Calculated properties

Calculations on an ordered monolayer of the phosphonic acid C4H11O3P (R-PO(OH)2 → RPO3H* + ½ H2, R = butyl) on uncoated NiAl(110) substrate with optB88-vdW on rev-vdW-DF2 geometries (remark: not checked against measurements; a small difference, which magnifies errors) yield a reaction energy per added molecule (on going from 3.46 to 4.33 per nm², negative if favourable) of -3.3 eV.

With hybrid DFT (HSE06), we obtain for a niobium-for-boron substitution (Nb_B) in zincblende BAs a zero phonon line (electron capture at charge +1) of 1.13 eV.

With rev-vdW-DF2, we obtain for a bilayer of MoSiGeN4 (N-Ge-N-Mo-N-Si-N from the bottom) on MoSi2N4 in AbBcBbA CbBaBbC stacking (sites lettered from the bottom, anions in capitals, strained to a common lattice) (remark: not checked against measurements) a valence band maximum relative to the vacuum above of -4.943 eV and a conduction band minimum relative to the vacuum above of -3.942 eV.

With PBE0-D3(BJ)//ωB97X-D3(BJ), we obtain for the pre-reaction complex of the gas-phase ligand exchange ScBr3 + SiH(CH3)3 → ScHBr2 + SiBr(CH3)3 (singlet state) (remark: not checked against measurements) an enthalpy at 298 K relative to the separated reactants of -79.6 kJ/mol.

Calculations on [Ge(C2O4)2(OH)(H2O)]⁻ in aqueous solution (octahedral, singlet, ligand bound by 4 carboxyl O; ligand, in any protonation state: oxalate) with ωB97M-V/SMD//B3LYP-D4 with no outer waters yield an intrinsic atomic orbital charge on Ge of 1.73 e, a mean intrinsic atomic orbital charge per oxalate ligand of -1.26 e, an intrinsic atomic orbital charge on the hydroxide ligand of -0.48 e, an intrinsic atomic orbital charge on the water ligand of 0.26 e and an intrinsic atomic orbital charge on the most positive H of 0.457 e.

With PBEsol on r²SCAN+rVV10 geometries, we obtain for a Pca2_1 Hf0.5Zr0.5O2 (101) slab in vacuum (8 cation layers) (polar axis along c, alternating Hf and Zr planes, 1 HCl adsorbed per 37 Å² surface cell on each side) (remark: not checked against measurements; it may have no barrier to the lower form; sensitive to the arrangement of H; only metastable) a vacuum level at the polarization's positive face minus that at its negative face of -1.75 eV.

Calculations on a periodically ordered alloy containing 1 Os_W per 16 W lattice sites in W (Im-3m) (W15Os (Pm-3m), neutral cell, [100] uniaxial tension with lateral and shear stresses relaxed) with DFT (r2SCAN) yield a transverse strain (along [010], at 15% tensile strain) of -4.7 %.

With r²SCAN ΔSCF on HSE06 geometries, we obtain for a Si atom (bonded to 3 O at 1.60 to 1.64 Å and 1 Si at 2.28 Å; 2.6 Å from the defect's centre; 2.5 Å into the amorphous SiO2 from the interface) at an O vacancy (charge 0; 1.3 Å into the amorphous SiO2 from the interface) in a stack of amorphous SiO2 on β-Ga2O3(-201) (remark: atoms' shifts narrowly missed their lab check; one small model of the interface; the frozen core made Si's shifts 12% too large in test molecules) a core-level Si 2p binding-energy shift (relative to the mean line inside the amorphous SiO2 without the defect) of -2.01 eV.

Calculations on interstitial chlorine (Cl_i) diffusion in W2C (P-31m) (slowest axis ∥ [001]) with r²SCAN+rVV10 + harmonic transition-state theory on rescaled r²SCAN geometries and vibrations (remark: not checked against measurements; the barrier for three-dimensional diffusion is at rougher settings; most of the impurity would be trapped at vacancies, so a measured diffusivity would be lower; reaching this path from the most stable site may cost more) yield a log10 of the diffusivity in m²/s (100 °C) of -35.8, a log10 of the diffusivity in m²/s (400 °C) of -22.2, a log10 of the diffusivity in m²/s (800 °C) of -16.0, an activation energy of diffusion (Arrhenius slope at 400 °C) of 2.24 eV and a log10 of the diffusion prefactor D0 in m²/s (400 °C) of -5.4.

With HSE06-D3(BJ)//r²SCAN+rVV10, we obtain for the reaction SiH4(g) + H* → SiH3* + H2(g) (exchange with a surface group; the molecule's Si atom gives one of its own H atoms to the leaving group, and takes the surface's) at a surface Si atom on H-covered 3C-SiC(001)-2×1 (1.52 nm² cell) (remark: not checked against measurements) an activation barrier (from the adsorbed state) of 2.39 eV, a transition-state energy (relative to the separated reactants) of 2.14 eV, a reverse barrier (from the adsorbed products) of 2.20 eV and an overall barrier (largest rise from any state to a later one, desorption included) of 2.39 eV.

Calculations on Ta(NMe2)5 adsorbed on bare monoclinic HfO2(001) (coverage 0.95 per nm², intact) with r²SCAN+rVV10 (remark: not checked against measurements; partly dissociated, with a bond stretched by over 18%; the clean slab may have lower forms; at best metastable, as a reacted form is lower in r2SCAN+rVV10) yield an adsorption energy (negative if bound) of -2.67 eV.

Calculations on a C atom (in C12H33HfN4, which has no bond to the surface; bonded to 3 H and N; C-N 1.45 Å; one of 3 alike) of reacted Hf(NEtMe)4 (turned into C12H33HfN4 (with H from the slab, with no bond to the surface)) on Ru(0001) with 1 ML of H in fcc sites (surface concentration Γ = 0.63 nm⁻²) with RPBE ΔSCF on r²SCAN+rVV10 geometries (remark: its lab check passed, but had no case like this; other products may be lower; the hole is probably overscreened in this small cell; a charge-transfer final state, so the main line may lie higher) yield a core-level C 1s binding energy (from the Fermi level, calibrated to one measured line) of 286.97 eV.

With r²SCAN+rVV10, we obtain for cerium-doped HfO2, monoclinic P21/c polymorph, 12.5% cation-site doping (epitaxially strained to the (001) plane of the polar phase at -2% biaxial strain, in its own lowest-energy orientation, single Hf28Ce4O64 SQS) (remark: the monoclinic phase is strongly distorted) a mean Bader charge of Ce of 2.41 e, a mean Bader charge of Hf of 2.72 e and a mean Bader charge of O of -1.34 e.

With DFT (r2SCAN), we obtain for an H atom (of a hydroxyl; nearest O at 0.973 and 2.11 Å; its O has Ga at 1.89 Å (which has 4 O), Ga at 1.92 Å (4 O)) at interstitial H (charge +1; as a hydroxyl; nearest metals Ga at 2.4 Å, Ga at 2.5 Å, Ga at 2.7 Å, Ga at 3.0 Å and Ga at 3.5 Å) in amorphous Ga2O3 (remark: such values missed their lab check, which had only other elements; a learned potential made the glass; includes a lasting rearrangement of the glass) a quadrupole coupling C_Q of ²H of 0.271 MHz and a field-gradient asymmetry η of 0.08.

With r²SCAN ΔSCF on r²SCAN+rVV10 geometries, we obtain for an N atom (in H3N2; bonded to 2 H and N, and to Ge of the surface) of the adsorbed product of the step N2H4 → NHNH2* + H* (N2H4 dissociates at a bond to H) on bare Ge(100) p(2×2) surface with tilted dimers (surface concentration Γ = 0.78 nm⁻²) (remark: not checked against measurements; the product may have lower forms) a core-level N 1s binding-energy shift (relative to N bonded to 2 H and N in gaseous N2H4) of 0.08 eV, an initial-state part of the N 1s shift (relative to N bonded to 2 H and N in gaseous N2H4) of 3.31 eV and a final-state (screening) part of the N 1s shift (relative to N bonded to 2 H and N in gaseous N2H4) of -3.23 eV.

With ωB97X-D3(BJ), we obtain for the reactant adduct in the vapor-phase protolysis step IrCl3 + H2O2 → Ir(OOH)Cl2 + HCl (spin triplet) a Ir-Cl distance (bond that the reaction breaks) of 2.26 Å, a Ir-Cl Mayer bond order (bond that the reaction breaks) of 0.89, a H-O distance (bond that the reaction breaks) of 0.99 Å, a H-O Mayer bond order (bond that the reaction breaks) of 0.91, a Ir-O distance (bond that the reaction forms) of 2.09 Å and a Ir-O Mayer bond order (bond that the reaction forms) of 0.45.

With ωB97M-V//ωB97X-D3(BJ), we obtain for gaseous TeMePh (name: methyl(phenyl)tellurium) (remark: not checked against measurements) a vertical ionization energy of 7.48 eV and an adiabatic ionization energy of 7.44 eV.

With rev-vdW-DF2//r²SCAN+rVV10, we obtain for the etch step (*N)(*O)2Si(NH2) + HCl(g) → (*O)2SiCl(NH2) + *NH (HCl breaking the Si-N back bond) on amorphous Si2N2O surface with 1.7 NH2/nm², 3.4 OH/nm² and 3.4 NH/nm² (reacting Si: initial d(Si-O) = 1.63, 1.64 Å, d(Si-N) = 1.71, 1.72 Å, 1.72 Å bond broken, 1.18 nm² supercell) (remark: not checked against measurements; its edge-sharing tetrahedra may be unusually reactive; one patch of a glass that a learned potential made; one site of one small amorphous model; the surface is metastable, as it has a lower form) a reaction energy (from the separated reactants to the product) of 0.14 eV.

With ωB97M-V/SMD//B3LYP-D4, we obtain for the aqueous cleavage of the Si-N bond of SiF3-N(SiH3)2 (a cluster model of silicon nitride) by acid hydrolysis with H3O⁺ (4 further explicit waters, etchant at 1 mol/L, associative path) (remark: this method missed its lab check; probably too high, as the hydronium must stay beside the bond) a Gibbs energy of the reactant complex relative to the separated reactants (25 °C) of 31.8 kJ/mol, a Gibbs energy of the first transition state relative to the separated reactants (Si-O forms, 25 °C) of 44.8 kJ/mol, a Gibbs energy of the first intermediate relative to the separated reactants (adduct, 25 °C) of 35.6 kJ/mol, a Gibbs energy of the second transition state relative to the separated reactants (2 H transfers, 25 °C) of 53.9 kJ/mol, a Gibbs energy of the second intermediate relative to the separated reactants (adduct, 25 °C) of 23.0 kJ/mol and a Gibbs energy of the third transition state relative to the separated reactants (Si-N breaks, 25 °C) of 28.4 kJ/mol.

Calculations on a Zn atom (bonded to 5 O at 1.94 to 2.10 Å) in gallium zinc oxide (amorphous, 1 Ga per 2 Zn) (pristine structure from quench run 3) with DFT (r2SCAN) (remark: such values missed their lab check; a learned potential made the glass) yield a quadrupole coupling C_Q of ⁶⁷Zn of 14.7 MHz and a field-gradient asymmetry η of 0.25.

Calculations on the first transition state in the aqueous cleavage of the Si-Si bond of Si(OH)3-SiH2BH3⁻ (a cluster model of boron-doped silicon) by OH⁻ (3 further explicit waters, etchant at 1 mol/L, associative path; at this point: Si-O forms) with ωB97M-V/SMD//B3LYP-D4 (remark: continuum solvation is poor at so high a charge) yield a Si-Si Wiberg bond order (bond to the leaving group) of 0.90, an intrinsic atomic orbital charge on the central Si of 1.49 e, an intrinsic atomic orbital charge on the leaving Si of 0.23 e and a Si-O Wiberg bond order (forming bond) of 0.21.

Calculations on the bimolecular gas-phase exchange MoOF4 + BCl3 → MoOClF3 + BCl2F with CCSD(T)//ωB97X-D3(BJ) (remark: not checked against measurements; its basis overbinds saddles with such heavy atoms, so the barrier is probably too low) yield a transition-state enthalpy at 298 K (relative to the separated reactants, singlet path, step 1 of 2) of -1.5 kJ/mol.

Calculations on an O atom (bonded to 1 In and 2 Ga; to 2 Ga without the defect; 3.09 Å from the defect) at interstitial H (charge -1; as a hydroxyl; nearest metals Ga at 2.4 Å, In at 2.6 Å, Ga at 2.6 Å, Ga at 2.9 Å and In at 3.2 Å) in indium gallium oxide (amorphous, 1 In per 5 Ga) with DFT (r2SCAN) (remark: such values missed their lab check; a learned potential made the glass; metals trap two of the electrons, and in HSE06 such forms are almost never as stable as charge +1; includes a lasting rearrangement of the glass) yield a quadrupole coupling C_Q of ¹⁷O of 5.31 MHz and a field-gradient asymmetry η of 0.69.

Calculations on a Si vacancy near the interface of nitrided SiO2 on the polar faces of 4H-SiC (6.4 Å into the 4H-SiC from interface 2, the C face, (000-1), of 4H-SiC against nitrided SiO2, at a site bonded to 4 C) with hybrid DFT (HSE06) (remark: one site in one model; the defect moves or rebonds away from this site; this method missed its lab check; includes rebonding) yield a vertical level above valence band of 4H-SiC (charge 0 to -1) of 2.94 eV, a relaxation energy after the vertical transition (charge 0 to -1) of 0.90 eV, a vertical level above valence band of 4H-SiC (charge -1 to 0) of 1.04 eV, a relaxation energy after the vertical transition (charge -1 to 0) of 0.99 eV and a mass-weighted displacement ΔQ between the charge states (0/-1) of 9.4 amu^½ Å.

With ωB97M-V/SMD//B3LYP-D4, we obtain for the aqueous cleavage of the Ga-O bond of Ga(OH)2(H2O)-OIn(OH)2(H2O) (a cluster model of an oxide of In, Ga, Zn or Sn, such as IGZO or ITO) by HF with H3O⁺ (with 3 extra waters treated explicitly, 1 mol L⁻¹ preassembled etchant, metal first coordinates the incoming group) (remark: this method missed its lab check; includes the metal's uptake of water; the metal may hold too few waters; forms with a further bridge, which can be much lower, were left out) an electronic energy of the first transition state relative to the separated reactants (Ga-F forms) of -174.5 kJ/mol, an electronic energy of the intermediate relative to the separated reactants (with the bond whole and a new group other than water on the metal) of -205.8 kJ/mol, an electronic energy of the second transition state relative to the separated reactants (Ga-O breaks) of -171.7 kJ/mol and an electronic energy of the product complex relative to the separated reactants of -191.9 kJ/mol.

With r²SCAN+rVV10, we obtain for the etch step CF3I(g) → CF3 (on 1 O) + I (on 2 Zn) (CF3I breaking its C-I bond) on pristine wurtzite ZnO(10-10) (computational cell spanning 1.34 nm² in the surface plane) a highest occupied level of the slab (before the step, relative to vacuum) of -5.91 eV, a lowest unoccupied level of the slab (before the step, relative to vacuum) of -4.68 eV and a change in the cell's outward dipole (at the transition state, from the surface before the step) of 0.00 e Å.

Calculations on the P21/c monoclinic phase of ZrO2 with Si dopants on 3.12% of cation sites and Ce co-dopants on 3.12% (σ = 0, single SQS configuration, Zr30SiCeO64) with r²SCAN+rVV10 yield an effective coordination number of Si of 4.0, a mean bond length of Si of 1.670 Å, an effective coordination number of Zr of 6.6, a mean bond length of Zr of 2.138 Å, an effective coordination number of Ce of 6.5 and a mean bond length of Ce of 2.245 Å.

Calculations on the aqueous HF2⁻ cleavage transition state of the Ge-Si bond in the GeH2(SiH3)-SiH3 cluster model of SiGe (no further explicit waters, etchant at 1 mol/L, direct path with no adduct; at this point: 2 Ge-F bonds form, Ge-Si breaks and H transfer) with ωB97M-V/SMD//B3LYP-D4 yield a Ge-Si Wiberg bond order (bond to the leaving group) of 0.07, an intrinsic atomic orbital charge on the central Ge of 0.69 e, an intrinsic atomic orbital charge on the leaving Si of -0.05 e and a Ge-F Wiberg bond order (forming bond) of 0.56.

Calculations on the aqueous cleavage of the Si-N bond of Si(NHSiH3)F2-NHSiH3 (a cluster model of silicon nitride) by acid hydrolysis with H3O⁺ (3 further explicit waters, etchant at 1 mol/L, a second alternative to the lowest path found, associative path) with PBE0-D3(BJ)/SMD//B3LYP-D4 (remark: this method missed its lab check; ωB97M-V's Si-N barriers are far below those from measured etch rates) yield a Gibbs energy barrier at 25 °C (largest rise from the reactants or any minimum reached first) of 58.8 kJ/mol.

With r²SCAN + one-dimensional multiphonon theory with HSE06 coupling, we obtain for selenium at a substitutional site next to gold at a substitutional site (Se_Si–Au_Si) in Si (spin state with total moment 2 μB for defect charge +1 and 1 μB for defect charge 0) (remark: the spin is unsure; the carrier changes its orbital on the way; from an extrapolated curve; such values missed their lab check badly, and real capture can be far faster) a direct multiphonon capture cross-section at 300 K (hole capture at charge 0) of 3.6e-15 cm².

With ωB97X-D3(BJ), we obtain for gaseous TeMe(OtBu)⁻ (doublet, anion of: (tert-butoxo)(methyl)tellurium) a Te-C distance (center to ligand) of 2.133 Å, a Te-O distance of 2.467 Å and a C-Te-O angle of 78 degrees.

With r²SCAN+rVV10, we obtain for C (P6_3/mmc) (graphite-type structure, (10-10)[-12-10] shear, all other stress components relaxed) (remark: past the first instability in r2SCAN+rVV10) a distance between the C-C neighbours that the load stretches most (at 21% shear strain) of 1.529 Å, a distance between the C-C neighbours that the load stretches most (at 24.5% shear strain) of 1.553 Å, a distance between the C-C neighbours that the load stretches most (at 25.4% shear strain) of 1.559 Å, a distance between the C-C neighbours that the load stretches most (at 26.2% shear strain) of 1.567 Å, a distance between the C-C neighbours that the load stretches most (at 28% shear strain) of 1.581 Å and a distance between the C-C neighbours that the load stretches most (at 31.5% shear strain) of 1.611 Å.